compound	case	method	remark	result
bare α-Al2O3(0001)	surface Al atom (bonded to 3 O, and to F of the adsorbate; 0.2 Å above the adsorbate-free surface's top heavy atom) beside intact adsorbed hexafluorobutadiene, coverage 0.73 per nm²	PBEsol ΔSCF on r2SCAN+rVV10 geometries	its lab check passed, but had no case like this; its calibration, in a metal, may not carry over	Al 2p3/2 BE (vs. E_vac of the adsorbate-free surface, one-point calibration to experiment) 78.88 eV
F–Si(100)(2×1) with one Si–F bond per dimer atom	Al atom (in CH3AlCl; bonded to C and Cl, and to 2 F of the surface) of reacted AlMe2Cl (split into CH3AlClF (with F from the slab, on F) and CH3 (on Si)), surface coverage 0.85 nm⁻²	HSE06 ΔSCF on r2SCAN+rVV10 geometries	its lab check passed, but had no case like this; its calibration, in a metal, may not carry over; other products may be lower	Al 2p3/2 BE (vs. E_vac of the adsorbate-free surface, one-point calibration to experiment) 80.86 eV
α-cristobalite SiO2 (101) with silanol number αOH = 4.9 nm⁻² (single silanols)	Al atom (in C2H6Al; bonded to 2 C, and to 2 O of the surface) of the adsorbed product of the step O-SiMe3* + AlMe3 → O-AlMe2* + SiMe4 (earlier: SiMe3(NMe2) binds at O-H and loses NMe2 as HNMe2), surface coverage 0.61 nm⁻²	r2SCAN ΔSCF on r2SCAN+rVV10 geometries	its lab check passed, but had no case like this; its calibration, in a metal, may not carry over; the product may have lower forms	Al 2p3/2 BE (vs. E_vac of the adsorbate-free surface, one-point calibration to experiment) 79.08 eV
clean NiAl(110) surface	-	r2SCAN ΔSCF on r2SCAN+rVV10 geometries	its lab check passed, but had no case like this; its calibration, in a metal, may not carry over	bulk Al 2p3/2 binding energy (interior line, referenced to the Fermi level, calibrated to one measured line) 72.42 eV
pristine copper (111) substrate	Al atom (bonded to 3 Cl, and to 3 Cu of the surface) of intact adsorbed AlCl3, surface coverage 1.14 nm⁻²	PBEsol ΔSCF on r2SCAN+rVV10 geometries	its lab check passed, but had no case like this; its calibration, in a metal, may not carry over	binding energy Eb of the aluminum 2p3/2 level with respect to the Fermi energy after calibration to one experimental line 73.77 eV
pristine aluminum (111) substrate	surface Al atom (bonded to 5 Al, and to Cl and Mo of the adsorbate; 1.4 Å above the adsorbate-free surface's top heavy atom; one of 3 alike) beside the adsorbed product of the step MoCl4* → MoCl3* + Cl* (earlier: MoCl5 dissociates at its bond to Cl), surface coverage 0.91 nm⁻²	PBEsol ΔSCF on r2SCAN+rVV10 geometries	its lab check passed, but had no case like this; the product may have lower forms	binding energy Eb of the aluminum 2p3/2 level with respect to the Fermi energy after calibration to one experimental line 73.07 eV; ΔEB(Al 2p3/2) relative to the substrate line 0.43 eV
pristine molybdenum (110) substrate	Al atom (bonded to 4 Mo of the surface) of the adsorbed product of the step AlMe* → Al* + Me* (earlier: AlMe3 monomer dissociates at its bond to Me, then the fragment gives Me to the face), surface coverage 0.89 nm⁻²	r2SCAN ΔSCF on r2SCAN+rVV10 geometries	its lab check passed, but had no case like this; its calibration, in a metal, may not carry over; the product may have lower forms	binding energy Eb of the aluminum 2p3/2 level with respect to the Fermi energy after calibration to one experimental line 71.71 eV
gaseous aluminium monochloride (AlCl)	Al atom (bonded to Cl), isolated molecule	RPBE ΔSCF on r2SCAN+rVV10 geometries	its lab check passed, but lacked some of these elements; its calibration, in a metal, may not carry over	Al 2p3/2 CEBE (vs. vacuum, calibrated to one measured line) 81.82 eV
clean AlN(10-10) surface	surface Al atom (bonded to 3 N, and to F of the adsorbate; level with the adsorbate-free surface's top heavy atom; Al-N 1.81 to 1.90 Å, Al-adsorbate F 1.82 Å; one of 2 alike) beside intact adsorbed WF6, surface coverage 1.08 nm⁻²	r2SCAN ΔSCF on r2SCAN+rVV10 geometries	its lab check passed, but had no case like this; partly dissociated, with a bond stretched by over 18%; its calibration, in a metal, may not carry over; at best metastable, as a reacted form is lower	Al 2p3/2 BE (vs. E_vac of the adsorbate-free surface, one-point calibration to experiment) 78.40 eV
clean RuAl(110) surface	surface Al atom (bonded to 6 Ru and 4 Al, and to Ru of the adsorbate; level with the adsorbate-free surface's top heavy atom; one of 2 alike) beside reacted Ru(EtCp)2 (split into C14H17Ru (on Al and Ru) and H (on Ru)), surface coverage 1.00 nm⁻²	r2SCAN ΔSCF on r2SCAN+rVV10 geometries	its lab check passed, but had no case like this; its calibration, in a metal, may not carry over; other products may be lower	binding energy Eb of the aluminum 2p3/2 level with respect to the Fermi energy after calibration to one experimental line 72.06 eV
bare (10-10) face of beta-Si3N4	Al atom (in CH3Al; bonded to C, and to 3 N of the surface) of reacted AlMe2Cl (split into CH3Al (on N), CH3 (on Si) and Cl (on Si)), surface coverage 0.76 nm⁻²	HSE06 ΔSCF on r2SCAN+rVV10 geometries	its lab check passed, but had no case like this; its calibration, in a metal, may not carry over; other products may be lower	Al 2p3/2 BE (vs. E_vac of the adsorbate-free surface, one-point calibration to experiment) 79.56 eV
Ru(0001)-(2×2) with 0.25 ML of O in hcp sites	Al atom (bonded to O and 2 C, and to O of the surface) of intact adsorbed AlMe2(OiPr), surface coverage 0.99 nm⁻²	r2SCAN ΔSCF on r2SCAN+rVV10 geometries	its lab check passed, but had no case like this; its calibration, in a metal, may not carry over	binding energy Eb of the aluminum 2p3/2 level with respect to the Fermi energy after calibration to one experimental line 72.59 eV
pristine tungsten (110) substrate	Al atom (in C4H10AlO; bonded to O and C, and to 2 W of the surface) of reacted AlMe2(OiPr) (split into C4H10AlO (on W) and CH3 (on W)), surface coverage 0.88 nm⁻²	PBEsol ΔSCF on r2SCAN+rVV10 geometries	its lab check passed, but had no case like this; its calibration, in a metal, may not carry over; other products may be lower	binding energy Eb of the aluminum 2p3/2 level with respect to the Fermi energy after calibration to one experimental line 72.65 eV
clean (010)-oriented NiSi surface (Pnma convention, b shorter than a and c)	Al atom (in CH3AlCl; bonded to C and Cl, and to Ni and Si of the surface) of reacted AlMe2Cl (split into CH3AlCl (on Ni and Si) and CH3 (on Si)), surface coverage 0.89 nm⁻²	PBEsol ΔSCF on r2SCAN+rVV10 geometries	its lab check passed, but had no case like this; the thin slab distorts; the surface is metastable, as it has a lower form; its calibration, in a metal, may not carry over; other products may be lower	binding energy Eb of the aluminum 2p3/2 level with respect to the Fermi energy after calibration to one experimental line 72.86 eV